Calculated properties

| crystal | symmetry | system | functional | remark | result | experimental value |
|---|---|---|---|---|---|---|
| ScLuO3 | P3m1 | - | HSE06 | - | calculated smallest direct gap 5.817 eV | - |
| HfPbSe2Te2 | - | freestanding sheet, with the lattice vectors of HfSnTe2Se2 | PBE | - | mean distance to the nearest neighbour 2.762 Å; height between the outermost atoms 3.680 Å; mean distance from the Pb site to its 6 nearest neighbours 3.069 Å | - |
| β-NaS | - | ε_biax = +3% in the (0001) plane, all other strains zero | PBE+D3(BJ) | - | electron effective mass 0.58 electron masses | - |
| In2GaSe3 | - | sheet, +0.5% uniaxial strain along a shortest lattice vector | HSE06@PBE | - | ionization energy 6.3 eV | - |
| Li2ClF | P4/mmm | +1.5% uniaxial strain along [100] | PBE+D3(BJ) | - | calculated band gap 6.7 eV | - |
| Ag6AlSb | Pmm2 | - | PBE | - | volume 19 Å³ per atom | - |
| C4Co2Cr3Mn | Cmcm | - | PBE | - | formation energy 0.3 eV per atom | - |
| Ti2NiZn | P4/mmm | - | PBEsol | - | volume 14 Å³ per atom | - |
| AlAs2Ga2Sb | Pm | - | MACE-MPA-0 (machine-learned potential) | - | shear modulus (Hill average) 28.57 GPa; Young's modulus (Hill average) 73.57 GPa; Poisson's ratio (Hill average) 0.287; Vickers hardness (empirical estimate) 4.314 GPa; longitudinal speed of sound in a polycrystal 4.488 km/s; transverse speed of sound in a polycrystal 2.451 km/s | - |
| O2PbSeZr | P4mm | - | PBE0@PBE | - | calculated smallest direct gap 3.917 eV | - |
| MoRe | Cmm2 | - | PBE | - | density of states within about 0.2 eV of the Fermi level 0.926 states/eV per atom | - |
| ReB4 | Immm | +2.25% biaxial strain in the (010) plane | PBE | - | volume 9 Å³ per atom | - |
| FeNiO4 | - | sheet | PBEsol | - | work function 7.2 eV | - |
| TiO2 | P6222 | - | PBE | - | formation energy -3.0 eV per atom | TiO2 (phase not stated): formation enthalpy -944.7 kJ/mol (298 K) |
| ordered Sn0.5Si0.5O2 | Cmmm | under biaxial strain of -1% in the (010) plane | PBEsol | without LO-TO splitting | highest zone-center phonon 850 cm⁻¹ | - |
| HfZr2TiO8 | I-42m | +3% uniaxial strain along [100] | PBEsol | - | electron effective mass 2.78 electron masses | - |
| GeSi2O6 | C2 | - | rigid-ion Morse (force field) | - | volume 14 Å³ per atom | - |
| Bi2PbSn | P3m1 | under biaxial strain of +0.75% in the (0001) plane | PW91 | doubtful | mean Fermi velocity 5.559 10⁵ m/s | - |
| BaSrMg4Bi4 | P-3m1 | - | revPBE | doubtful: it includes the strain energy of another functional's geometry | formation energy -0.6 eV per atom | - |
| ordered Al0.25Ga0.75As | Cc | - | PET-OMAD-S (machine-learned potential) | - | energy relative to the Cm order with 42% unlike pairs -0.017 meV/atom | - |
| CaO3Zn2 | P3m1 | - | HSE06@PBE | - | calculated band gap 2.8 eV | - |
| rhombohedral AlBiO3 | - | - | HSE06@PBE | - | calculated smallest direct gap 4.354 eV | - |
| KLaO6Ti2 | Fm-3m | with the lattice vectors of KLaHf2O6 | r2SCAN | - | Poisson's ratio (Hill average) 0.190; longitudinal speed of sound in a polycrystal 6.493 km/s; transverse speed of sound in a polycrystal 4.016 km/s; elastic Debye temperature 548.8 K | - |
| cuprostibite (Cu2Sb) | - | -0.5% [110] uniaxial strain | AM05 | - | density of states within about 0.2 eV of the Fermi level 0.283 states/eV per atom; energy relative to the unstrained cell 0.144 meV/atom; uniaxial stress, positive in tension -0.467 GPa | - |